Calculated properties

When Hf2CoB2 (hafnium cobalt boride) (P4/mbm) is calculated with r2SCAN, the colour CIELAB (L*) is 73, the colour CIELAB (a*) is 1, the colour CIELAB (b*) is -2 and the colour CIELAB (C*) is 3. When Hf6PdTe2 (hafnium palladium telluride) (P-62m) is calculated with r2SCAN, the colour CIELAB (L*) is 77, the colour CIELAB (a*) is 1, the colour CIELAB (b*) is 3 and the colour CIELAB (C*) is 3.